## HfTi2Si6 (Cmcm)
r²SCAN results
shear modulus: 108 GPa
Young's modulus (Y): 256 GPa

## Li3Ag4Cd6In7S20 (I-4)
r2SCAN+rVV10 results
bulk modulus: 53 GPa

## NaSn2I3Br2 (Cmcm)
GLLB-SC results
calculated Eg,dir − Eg (GLLB-SC): 0.00 eV

## K2NaTlSn2O6 (Cm)
r²SCAN results
net magnetization: 0.00 μB per atom

## Ru4ZnAl2Sn(113) surface (P4/mmm)
r2SCAN+rVV10 results
workfunction: 4.66 eV

## LiCd4Zn6InS12 (P2/m)
r2SCAN+rVV10 results
mean atomic volume: 21.6 A^3/atom

## AgBi2CuCl8(010) surface (P2/c), slab: large
the study of adsorption in HSE06+D4 (starting from r2SCAN's structures) results
HSE06-D4 adsorption energy of CO: -0.43 eV

## antimony tribromide (R-3), tin atom occupying an antimony lattice site
the study of a defect (r2SCAN+rVV10, against HSE06's band edges, with one trapped carrier's self-interaction removed) results
defect formation energy at mid-gap under the most favorable growth conditions: 0.23 eV

## CsSn7Se8S6 (P-3)
r2SCAN+rVV10 results
enthalpy of formation: -0.53 eV atom⁻¹

## LiAl2TaW2N6(310) surface (Cmc21)
r²SCAN results
remark: perhaps lowered by a distortion
surface energy: 2.36 J m⁻²

## Bi2NiO4 (P42/mbc)
r²SCAN results
mean atomic volume: 15.7 A^3/atom

## Na5WSbSe8 (I-4m2)
r2SCAN+rVV10 results
shear modulus: 9 GPa
Young's modulus (Y): 24 GPa

## Ca2HfSiO6 (P21/c), copper at an interstitial site
r2SCAN, against HSE06's band edges results
depth of the donor charge transition level from the CBM: 1.46 eV
acceptor level above the VBM: 5.19 eV
deepest defect transition level, from the nearer of the VBM and CBM: 2.17 eV

## HfZrTiSi4SbSe(001) surface (Amm2)
r²SCAN results
remark: on the second side of (001), next to Se and Zr
ΔE‡_diss from H2(g) (r²SCAN): 2.05 eV
r2SCAN dissociative adsorption energy of H2 (adjacent fragments): 1.78 eV
r²SCAN transition state energy for dissociative chemisorption of H2: 2.05 eV

## Ti3W2O10 (P21/c)
r2SCAN+U results
bulk modulus: 242 GPa

## BaAc4NiS4 (Cmcm)
GGA-PBEsol results
bulk modulus: 63 GPa

## MgCdZnAs2 (P3m1)
r²SCAN results
shear modulus: 14 GPa
Young's modulus (Y): 37 GPa

## ScGaS3 (P3c1)
HSE results
calculated VBM–CBM gap: 2.25 eV

## RbBaTa2Nb3O9 (P4mm)
r²SCAN results
mean atomic volume: 13.2 A^3/atom

## Zr2ON2(11-1) surface (C2/c)
GGA-PBEsol results
surface energy: 1.44 J m⁻²

## Pt3Te7(01-11) surface (P-3)
r2SCAN+rVV10 results
surface energy: 0.52 J m⁻²

## Cs2LiScAs2 (P-4m2)
HSE results
calculated smallest direct band-gap energy Eg,dir: 2.29 eV

## HfFeCo2 (P4/mmm)
r²SCAN results
shear modulus: 94 GPa
Young's modulus (Y): 238 GPa

## RePt2(015) surface (Immm)
r²SCAN results
workfunction: 5.55 eV

## LiCa2AsSe(11-28) surface (P63/mmc)
r2SCAN+rVV10 results
surface energy: 0.88 J m⁻²

## Ca11CdW2O12F12(120) surface (P1)
r2SCAN+rVV10 results
surface energy: 0.75 J m⁻²

## SrAgAsO4 (Cmcm)
r2SCANh results
calculated smallest direct band-gap energy Eg,dir: 3.77 eV
calculated band gap with SOC: 2.83 eV
mass density: 5.25 g/cc
energy relative to competing phases: 32 meV atom⁻¹

## SrIrO4 (Pbcn)
HSE results
calculated smallest direct band-gap energy Eg,dir: 2.10 eV

## Ti9Au2Si2C4N2(0001) surface (R-3m)
r²SCAN results
surface energy: 0.87 J m⁻²

## BiTeOF7 (Cc)
HSE results
net magnetization: 0.00 μB per atom

## Lu2NiGe6 (C2/m), hydrogen at an interstitial site
BEEF-vdW results
change in total magnetic moment of the cell on adding one H atom: 0.00 μB

## Ba2CaIrO6 (Fm-3m)
r²SCAN results
mass density: 6.83 g/cc
energy relative to competing phases: -96 meV atom⁻¹
atomisation energy per atom: 5.43 eV atom⁻¹